{"compound": "gaseous Ni(MeCp)", "system": "name: (methylcyclopentadienyl)nickel", "method": "binary-encounter-Bethe (BEB) theory on G0W0 levels//ωB97X-D3(BJ)", "remark": "not checked against measurements", "total EI cross section (50 eV) [Å²]": 18.6, "total EI cross section (70 eV) [Å²]": 19.8, "total EI cross section (100 eV) [Å²]": 19.6, "total EI cross section (200 eV) [Å²]": 16.4, "total EI cross section (500 eV) [Å²]": 10.2, "total EI cross section (1000 eV) [Å²]": 6.38}
{"compound": "single Pt adatom at an A step (with a square microfacet) of Ag(111)", "method": "transition-state theory on PBEsol with r2SCAN+rVV10's prefactor", "remark": "the same calculation in r2SCAN+rVV10 missed its lab check on barriers; the adatom is metastable, as it's lower once it enters or rearranges the surface; the prefactor is assumed, and may be tenfold off; only a scale, as the barrier is under 3 kT", "exchange-mediated step-descent rate per path, 250 °C [s⁻¹]": 1.2e+11, "exchange-mediated step-descent rate per path, 400 °C [s⁻¹]": 2.1e+11}